Relaxed structures from a DFT study of these cases, among others:
- a bilayer of GaSe-type In2SeTe (Se-In-In-Te from the bottom) on GaSe-type In2SeTe (Te-In-In-Se from the bottom) in AbbA BaaB stacking; sites lettered from the bottom, anions in capitals
- a bilayer of GaSe-type In2SeTe (Se-In-In-Te from the bottom) on GaSe-type In2SeTe (Te-In-In-Se from the bottom) in AbbA CbbC stacking; sites lettered from the bottom, anions in capitals
- a bilayer of GaSe-type In2SeTe (Se-In-In-Te from the bottom) on GaSe-type In2SeTe (Te-In-In-Se from the bottom) midway between AbbA BaaB and AbbA CbbC stacking; sites lettered from the bottom, anions in capitals
- a bilayer of GaSe-type In2SeTe (Se-In-In-Te from the bottom) on GaSe-type In2SeTe (Te-In-In-Se from the bottom) in AbbA AccA stacking; sites lettered from the bottom, anions in capitals
- a bilayer of GaSe-type In2SeTe (Se-In-In-Te from the bottom) on GaSe-type In2SeTe (Te-In-In-Se from the bottom) sliding from AbbA BaaB to AbbA CbbC stacking; sites lettered from the bottom, anions in capitals
- a bilayer of GaSe-type In2SeTe (Se-In-In-Te from the bottom) on GaSe-type In2SeTe (Te-In-In-Se from the bottom) with its upper layer shifted 1/6 of the cell's long diagonal from AbbA AccA stacking; sites lettered from the bottom, anions in capitals
- a bilayer of GaSe-type In2SeTe (Se-In-In-Te from the bottom) on GaSe-type In2SeTe (Te-In-In-Se from the bottom) with its upper layer shifted 5/12 of the cell's long diagonal from AbbA AccA stacking; sites lettered from the bottom, anions in capitals
- a bilayer of GaSe-type In2SeTe (Se-In-In-Te from the bottom) on GaSe-type In2SeTe (Te-In-In-Se from the bottom) with its upper layer shifted 7/12 of the cell's long diagonal from AbbA AccA stacking; sites lettered from the bottom, anions in capitals

They can include metastable forms, forms that only their symmetry keeps from distorting, and reference structures, such as a clean host or a free molecule. Many lattices were held, and may come from another functional.

A free-standing sheet (4 In, 2 Se and 2 Te atoms), relaxed in r2SCAN+rVV10:
8
Lattice="3.5976 -2.0771 0 3.5976 2.0771 0 0 0 29" pbc="T T F"
Te 0 0 7.089
In 2.398 0 8.556
In 2.398 0 11.34
Se 0 0 12.54
Se 0 0 16.46
In 4.797 0 17.66
In 4.797 0 20.444
Te 0 0 21.911

A free-standing sheet (4 In, 2 Se and 2 Te atoms), relaxed in r2SCAN+rVV10 with the layers' lateral shift held:
8
Lattice="3.5976 -2.0771 0 3.5976 2.0771 0 0 0 29" pbc="T T F"
Te 0.028 0 7.273
In 2.426 0 8.74
In 2.373 0 11.524
Se 7.165 0 12.722
Se 1.23 0 16.278
In 6.022 0 17.476
In 5.968 0 20.26
Te 1.171 0 21.727

A free-standing sheet (4 In, 2 Se and 2 Te atoms), relaxed in r2SCAN+rVV10:
8
Lattice="3.5976 -2.0771 0 3.5976 2.0771 0 0 0 29" pbc="T T F"
Te 0 0 7.504
In 2.398 0 8.972
In 2.398 0 11.756
Se 0 0 12.951
Se 2.398 0 16.049
In 0 0 17.244
In 0 0 20.028
Te 2.398 0 21.496

A free-standing sheet (4 In, 2 Se and 2 Te atoms), relaxed in r2SCAN+rVV10 with the layers' lateral shift held:
8
Lattice="3.5976 -2.0771 0 3.5976 2.0771 0 0 0 29" pbc="T T F"
Te 7.18 0 7.469
In 2.382 0 8.937
In 2.415 0 11.721
Se 0.015 0 12.917
Se 2.983 0 16.083
In 0.583 0 17.279
In 0.616 0 20.063
Te 3.013 0 21.531

A free-standing sheet (4 In, 2 Se and 2 Te atoms), relaxed in r2SCAN+rVV10 with the layers' lateral shift held:
8
Lattice="3.5976 -2.0771 0 3.5976 2.0771 0 0 0 29" pbc="T T F"
Te 7.191 0 7.448
In 2.394 0 8.915
In 2.405 0 11.699
Se 0.002 0 12.896
Se 3.596 0 16.104
In 1.193 0 17.301
In 1.204 0 20.085
Te 3.601 0 21.552

A free-standing sheet (4 In, 2 Se and 2 Te atoms), relaxed in r2SCAN+rVV10 with the layers' lateral shift held:
8
Lattice="3.5976 -2.0771 0 3.5976 2.0771 0 0 0 29" pbc="T T F"
Te 0.012 0 7.504
In 2.411 0 8.971
In 2.39 0 11.755
Se 7.179 0 12.952
Se 4.213 0 16.048
In 1.807 0 17.245
In 1.786 0 20.029
Te 4.185 0 21.496

A free-standing sheet (4 In, 2 Se and 2 Te atoms), relaxed in r2SCAN+rVV10:
8
Lattice="3.5976 -2.0771 0 3.5976 2.0771 0 0 0 29" pbc="T T F"
Te 0 0 7.563
In 2.398 0 9.031
In 2.398 0 11.815
Se 0 0 13.011
Se 4.797 0 15.989
In 2.398 0 17.185
In 2.398 0 19.969
Te 4.797 0 21.437

A free-standing sheet (4 In, 2 Se and 2 Te atoms), relaxed in r2SCAN+rVV10 with the layers' lateral shift held:
8
Lattice="3.5976 -2.0771 0 3.5976 2.0771 0 0 0 29" pbc="T T F"
Te 7.17 0 7.273
In 2.374 0 8.741
In 2.42 0 11.525
Se 0.029 0 12.724
Se 5.967 0 16.276
In 3.576 0 17.475
In 3.623 0 20.259
Te 6.021 0 21.727

A free-standing sheet (4 In, 2 Se and 2 Te atoms), relaxed in rev-vdW-DF2:
8
Lattice="3.6227 -2.0915 0 3.6227 2.0915 0 0 0 29" pbc="T T F"
Te 0 0 7.08
In 2.415 0 8.562
In 2.415 0 11.364
Se 0 0 12.587
Se 0 0 16.413
In 4.83 0 17.636
In 4.83 0 20.438
Te 0 0 21.92

A free-standing sheet (4 In, 2 Se and 2 Te atoms), relaxed in rev-vdW-DF2 with the layers' lateral shift held:
8
Lattice="3.6227 -2.0915 0 3.6227 2.0915 0 0 0 29" pbc="T T F"
Te 0.031 0 7.263
In 2.447 0 8.746
In 2.387 0 11.548
Se 7.211 0 12.77
Se 1.242 0 16.23
In 6.066 0 17.452
In 6.006 0 20.254
Te 1.177 0 21.737

A free-standing sheet (4 In, 2 Se and 2 Te atoms), relaxed in rev-vdW-DF2:
8
Lattice="3.6227 -2.0915 0 3.6227 2.0915 0 0 0 29" pbc="T T F"
Te 0 0 7.48
In 2.415 0 8.963
In 2.415 0 11.765
Se 0 0 12.985
Se 2.415 0 16.015
In 0 0 17.235
In 0 0 20.037
Te 2.415 0 21.52

A free-standing sheet (4 In, 2 Se and 2 Te atoms), relaxed in rev-vdW-DF2 with the layers' lateral shift held:
8
Lattice="3.6227 -2.0915 0 3.6227 2.0915 0 0 0 29" pbc="T T F"
Te 7.231 0 7.459
In 2.4 0 8.942
In 2.431 0 11.745
Se 0.014 0 12.964
Se 3.004 0 16.036
In 0.588 0 17.255
In 0.619 0 20.058
Te 3.034 0 21.541

A free-standing sheet (4 In, 2 Se and 2 Te atoms), relaxed in rev-vdW-DF2 with the layers' lateral shift held:
8
Lattice="3.6227 -2.0915 0 3.6227 2.0915 0 0 0 29" pbc="T T F"
Te 0 0 7.45
In 2.415 0 8.933
In 2.418 0 11.735
Se 7.242 0 12.955
Se 3.626 0 16.045
In 1.204 0 17.265
In 1.208 0 20.067
Te 3.623 0 21.55

A free-standing sheet (4 In, 2 Se and 2 Te atoms), relaxed in rev-vdW-DF2 with the layers' lateral shift held:
8
Lattice="3.6227 -2.0915 0 3.6227 2.0915 0 0 0 29" pbc="T T F"
Te 0.02 0 7.524
In 2.435 0 9.007
In 2.4 0 11.809
Se 7.22 0 13.029
Se 4.251 0 15.971
In 1.826 0 17.191
In 1.791 0 19.993
Te 4.207 0 21.476

A free-standing sheet (4 In, 2 Se and 2 Te atoms), relaxed in rev-vdW-DF2:
8
Lattice="3.6227 -2.0915 0 3.6227 2.0915 0 0 0 29" pbc="T T F"
Te 0 0 7.587
In 2.415 0 9.069
In 2.415 0 11.871
Se 0 0 13.091
Se 4.83 0 15.909
In 2.415 0 17.129
In 2.415 0 19.931
Te 4.83 0 21.413

A free-standing sheet (4 In, 2 Se and 2 Te atoms), relaxed in rev-vdW-DF2 with the layers' lateral shift held:
8
Lattice="3.6227 -2.0915 0 3.6227 2.0915 0 0 0 29" pbc="T T F"
Te 7.215 0 7.28
In 2.384 0 8.762
In 2.441 0 11.564
Se 0.036 0 12.786
Se 6.002 0 16.214
In 3.597 0 17.436
In 3.654 0 20.238
Te 6.069 0 21.72

A free-standing sheet (4 In, 2 Se and 2 Te atoms), relaxed in optB86b-vdW:
8
Lattice="3.6107 -2.0846 0 3.6107 2.0846 0 0 0 29" pbc="T T F"
Te 0 0 7.085
In 2.407 0 8.573
In 2.407 0 11.368
Se 0 0 12.597
Se 0 0 16.403
In 4.814 0 17.632
In 4.814 0 20.427
Te 0 0 21.915

A free-standing sheet (4 In, 2 Se and 2 Te atoms), relaxed in optB86b-vdW with the layers' lateral shift held:
8
Lattice="3.6107 -2.0846 0 3.6107 2.0846 0 0 0 29" pbc="T T F"
Te 0.033 0 7.265
In 2.441 0 8.753
In 2.377 0 11.548
Se 7.184 0 12.776
Se 1.241 0 16.224
In 6.048 0 17.452
In 5.984 0 20.247
Te 1.17 0 21.735

A free-standing sheet (4 In, 2 Se and 2 Te atoms), relaxed in optB86b-vdW:
8
Lattice="3.6107 -2.0846 0 3.6107 2.0846 0 0 0 29" pbc="T T F"
Te 0 0 7.484
In 2.407 0 8.971
In 2.407 0 11.768
Se 0 0 12.992
Se 2.407 0 16.008
In 0 0 17.232
In 0 0 20.029
Te 2.407 0 21.516

A free-standing sheet (4 In, 2 Se and 2 Te atoms), relaxed in optB86b-vdW with the layers' lateral shift held:
8
Lattice="3.6107 -2.0846 0 3.6107 2.0846 0 0 0 29" pbc="T T F"
Te 7.205 0 7.46
In 2.391 0 8.947
In 2.423 0 11.744
Se 0.016 0 12.968
Se 2.993 0 16.032
In 0.586 0 17.256
In 0.618 0 20.053
Te 3.025 0 21.54

A free-standing sheet (4 In, 2 Se and 2 Te atoms), relaxed in optB86b-vdW with the layers' lateral shift held:
8
Lattice="3.6107 -2.0846 0 3.6107 2.0846 0 0 0 29" pbc="T T F"
Te 0 0 7.444
In 2.407 0 8.932
In 2.411 0 11.728
Se 7.219 0 12.954
Se 3.614 0 16.046
In 1.2 0 17.272
In 1.204 0 20.068
Te 3.611 0 21.556

A free-standing sheet (4 In, 2 Se and 2 Te atoms), relaxed in optB86b-vdW with the layers' lateral shift held:
8
Lattice="3.6107 -2.0846 0 3.6107 2.0846 0 0 0 29" pbc="T T F"
Te 0.019 0 7.515
In 2.427 0 9.003
In 2.392 0 11.798
Se 7.197 0 13.024
Se 4.237 0 15.976
In 1.82 0 17.202
In 1.786 0 19.997
Te 4.193 0 21.485

A free-standing sheet (4 In, 2 Se and 2 Te atoms), relaxed in optB86b-vdW:
8
Lattice="3.6107 -2.0846 0 3.6107 2.0846 0 0 0 29" pbc="T T F"
Te 0 0 7.572
In 2.407 0 9.06
In 2.407 0 11.857
Se 0 0 13.083
Se 4.814 0 15.917
In 2.407 0 17.143
In 2.407 0 19.94
Te 4.814 0 21.428

A free-standing sheet (4 In, 2 Se and 2 Te atoms), relaxed in optB86b-vdW with the layers' lateral shift held:
8
Lattice="3.6107 -2.0846 0 3.6107 2.0846 0 0 0 29" pbc="T T F"
Te 7.189 0 7.277
In 2.374 0 8.765
In 2.435 0 11.561
Se 0.038 0 12.788
Se 5.98 0 16.212
In 3.583 0 17.439
In 3.644 0 20.235
Te 6.051 0 21.723

A free-standing sheet (4 In, 2 Se and 2 Te atoms), relaxed in LDA:
8
Lattice="3.5477 -2.0483 0 3.5477 2.0483 0 0 0 28" pbc="T T F"
Te 0 0 6.73
In 2.365 0 8.191
In 2.365 0 10.929
Se 0 0 12.134
Se 0 0 15.866
In 4.73 0 17.071
In 4.73 0 19.809
Te 0 0 21.27

A free-standing sheet (4 In, 2 Se and 2 Te atoms), relaxed in LDA with the layers' lateral shift held:
8
Lattice="3.5477 -2.0483 0 3.5477 2.0483 0 0 0 28" pbc="T T F"
Te 0.021 0 6.903
In 2.386 0 8.364
In 2.347 0 11.103
Se 7.072 0 12.309
Se 1.206 0 15.691
In 5.931 0 16.897
In 5.892 0 19.636
Te 1.162 0 21.097

A free-standing sheet (4 In, 2 Se and 2 Te atoms), relaxed in LDA:
8
Lattice="3.5477 -2.0483 0 3.5477 2.0483 0 0 0 28" pbc="T T F"
Te 0 0 7.15
In 2.365 0 8.612
In 2.365 0 11.351
Se 0 0 12.554
Se 2.365 0 15.446
In 0 0 16.649
In 0 0 19.388
Te 2.365 0 20.85

A free-standing sheet (4 In, 2 Se and 2 Te atoms), relaxed in LDA with the layers' lateral shift held:
8
Lattice="3.5477 -2.0483 0 3.5477 2.0483 0 0 0 28" pbc="T T F"
Te 7.082 0 7.123
In 2.352 0 8.585
In 2.379 0 11.324
Se 0.013 0 12.528
Se 2.944 0 15.472
In 0.578 0 16.676
In 0.604 0 19.415
Te 2.969 0 20.877

A free-standing sheet (4 In, 2 Se and 2 Te atoms), relaxed in LDA with the layers' lateral shift held:
8
Lattice="3.5477 -2.0483 0 3.5477 2.0483 0 0 0 28" pbc="T T F"
Te 7.094 0 7.115
In 2.364 0 8.577
In 2.37 0 11.316
Se 7.093 0 12.521
Se 3.55 0 15.479
In 1.178 0 16.684
In 1.184 0 19.423
Te 3.549 0 20.885

A free-standing sheet (4 In, 2 Se and 2 Te atoms), relaxed in LDA with the layers' lateral shift held:
8
Lattice="3.5477 -2.0483 0 3.5477 2.0483 0 0 0 28" pbc="T T F"
Te 0.019 0 7.198
In 2.384 0 8.66
In 2.352 0 11.4
Se 7.072 0 12.605
Se 4.163 0 15.395
In 1.787 0 16.6
In 1.755 0 19.34
Te 4.12 0 20.802

A free-standing sheet (4 In, 2 Se and 2 Te atoms), relaxed in LDA:
8
Lattice="3.5477 -2.0483 0 3.5477 2.0483 0 0 0 28" pbc="T T F"
Te 0 0 7.278
In 2.365 0 8.74
In 2.365 0 11.48
Se 0 0 12.684
Se 4.73 0 15.316
In 2.365 0 16.52
In 2.365 0 19.26
Te 4.73 0 20.722

A free-standing sheet (4 In, 2 Se and 2 Te atoms), relaxed in LDA with the layers' lateral shift held:
8
Lattice="3.5477 -2.0483 0 3.5477 2.0483 0 0 0 28" pbc="T T F"
Te 7.078 0 6.908
In 2.348 0 8.37
In 2.379 0 11.109
Se 0.021 0 12.315
Se 5.892 0 15.685
In 3.534 0 16.891
In 3.565 0 19.63
Te 5.931 0 21.092

A free-standing sheet (4 In, 2 Se and 2 Te atoms), relaxed in r2SCAN+rVV10 with the layers' lateral shift held:
8
Lattice="3.5976 -2.0771 0 3.5976 2.0771 0 0 0 29" pbc="T T F"
Te 3.594 2.048 7.378
In 2.394 -0.03 8.845
In 2.404 0.026 11.629
Se 3.6 -2.044 12.826
Se 3.595 0.486 16.174
In 1.194 0.493 17.371
In 1.203 0.549 20.155
Te 3.601 0.549 21.622
